First-principles data

Cu2PtIn (I4/mmm) / SG4 / theoretical band gap: 0.00 eV
tetragonal strontium scandium oxide Sr$_{3}$Sc$_{2}$O$_{6}$ (I4/mmm) / MS-B86bl / theoretical band gap: 2.93 eV